Simulation summary

(110)-oriented cubic MoRuGe surface (space group F-43m, cubic) / DFT (r2SCAN) / work function Φ 4.41 eV
(210)-oriented orthorhombic MoB surface (space group Pnma, orthorhombic) / DFT (r2SCAN) / work function Φ 4.79 eV
CoGe2 (space group Cmce), (201) surface, no spin / DFT (r2SCAN) / work function Φ 4.77 eV
ErHg2In (space group Fm-3m), (110) surface / DFT-LDA / work function Φ 4.39 eV
(100)-oriented tetragonal ScGeO surface (space group P4/nmm, tetragonal) / DFT (PBEsol) / work function Φ 3.79 eV
(105)-oriented tetragonal YNi2Si2 surface (space group I4/mmm, tetragonal), without spin polarization / DFT (r2SCAN) / work function Φ 3.89 eV
(20-21)-oriented hexagonal MoTc2C2 surface (space group P63/mmc, hexagonal) / DFT (r2SCAN) / work function Φ 4.77 eV
(131)-oriented orthorhombic FeCoB surface (space group Fmmm, orthorhombic) / DFT (r2SCAN) / work function Φ 4.73 eV
(11-26)-oriented hexagonal YZr2B6 surface (space group P6/mmm, hexagonal) / DFT (r2SCAN) / work function Φ 3.47 eV
(211)-oriented cubic Pd3CuIn4 surface (space group Im-3m, cubic) / DFT (r2SCAN) / work function Φ 4.50 eV
(110)-oriented cubic Li2CuSn surface (space group F-43m, cubic) / DFT (r2SCAN) / work function Φ 4.00 eV
(10-11)-oriented hexagonal Sc3Hf2TaB12 surface (space group P6/mmm, hexagonal) / DFT (r2SCAN) / work function Φ 3.75 eV
Ca2Rh3In (space group R-3m), (0001) surface / DFT (r2SCAN) / work function Φ 3.02 eV
(0001)-oriented trigonal BaAg9 surface (space group P-31m, trigonal) / DFT (r2SCAN) / work function Φ 1.90 eV
(100)-oriented tetragonal SrIr2As2 surface (space group P4/nmm, tetragonal) / DFT (r2SCAN) / work function Φ 3.71 eV
MgTaN2 (space group R-3m), (10-17) surface / DFT (r2SCAN) / work function Φ 3.20 eV
(131)-oriented orthorhombic YGe3 surface (space group Cmcm, orthorhombic) / DFT-LDA / work function Φ 4.14 eV
(001)-oriented orthorhombic Zr3CuO surface (space group Cmcm, orthorhombic) / DFT (r2SCAN) / work function Φ 3.05 eV
(010)-oriented orthorhombic LaMgSb2 surface (space group Pbcm, orthorhombic) / r2SCAN+rVV10 / work function Φ 4.03 eV
(110)-oriented tetragonal HfAl2Si surface (space group I4/mmm, tetragonal) / DFT (r2SCAN) / work function Φ 4.04 eV
(0001)-oriented trigonal Li5Ni2Si2 surface (space group P-3m1, trigonal) / DFT (r2SCAN) / work function Φ 2.74 eV
(0001)-oriented hexagonal Rh3InBi2 surface (space group P-6m2, hexagonal) / r2SCAN+rVV10 / work function Φ 4.24 eV
(01-11)-oriented trigonal TcPt2 surface (space group P-3m1, trigonal) / r2SCAN+rVV10 / work function Φ 5.40 eV
(171)-oriented orthorhombic LaGaO surface (space group Cmcm, orthorhombic) / DFT (r2SCAN) / work function Φ 2.59 eV
(331)-oriented cubic RhPdBe2 surface (space group Fm-3m, cubic) / DFT (PBEsol) / work function Φ 4.78 eV
(201)-oriented CaBe2Ge2-type PrIr2Si2 surface / DFT (r2SCAN) / work function Φ 3.89 eV
(221)-oriented cubic Re3Ni surface (space group Pm-3m, cubic), without spin polarization / DFT (PBEsol) / work function Φ 4.89 eV
(10-11)-oriented rhombohedral RhPt surface (space group R-3m, rhombohedral) / DFT (r2SCAN) / work function Φ 5.17 eV
(20-1)-oriented monoclinic Zr8Tc surface (space group C2/m, monoclinic) / DFT (r2SCAN) / work function Φ 3.42 eV
Y2Mg2Zn15 (space group R-3m), (01-12) surface / DFT (r2SCAN) / work function Φ 3.97 eV
(211)-oriented A15 Ti3Sb surface / DFT (r2SCAN) / work function Φ 3.67 eV
Co5Pt2 (space group C2/m), (31-1) surface / DFT (r2SCAN) / work function Φ 5.01 eV